First-principles data

formula; system; theory; remark; r‡(H–Cl) for the reacting atoms [angstrom]; r‡(Mo–O) for the reacting atoms [angstrom]; r‡(O–H) for the reacting atoms [angstrom]; r‡(Mo–Cl) for the reacting atoms [angstrom]
model SiOCH: methylated a-SiO2, 2.8 Si-CH3 nm⁻², 1.4 OH nm⁻²; "reaction O-H* + MoCl5 → O-MoCl4* + HCl at a full inhibitor layer of acetic acid (bound by AcOH + OH* → C2H3O2* + H2O; 0.7 per nm²), 1.45 nm² supercell"; r²SCAN+rVV10; "one patch of a glass that a learned potential made; the slab may have a lower form"; 1.46; 2.01; 1.33; 2.64
a-Al2O3 with a surface OH coverage of 7.2 per nm²; "reaction O-H* + MoO2Cl2 → O-MoO2Cl* + HCl at a full inhibitor layer of phenol (bound by phenol + OH* → C6H5O* + H2O; 3.6 per nm²), 1.11 nm² supercell"; r²SCAN+rVV10; "an unconfirmed saddle; one patch of a glass that a learned potential made; the slab has a lower form"; 1.48; 2.24; 1.29; 3.08
a-Ta2O5 with a surface OH coverage of 4.7 per nm²; "reaction O-H* + MoCl5 → O-MoCl4* + HCl at a full inhibitor layer of bis(dimethylamino)dimethylsilane (bound by SiMe2(NMe2)2 + H* → SiC4H12N* + C2H7N; 3.1 per nm²), less one molecule per cell,, 1.27 nm² supercell"; r²SCAN+rVV10; "an unconfirmed saddle; one patch of a glass that a learned potential made; other bonds change too; the slab has a lower form"; 1.42; 1.91; 1.41; 2.72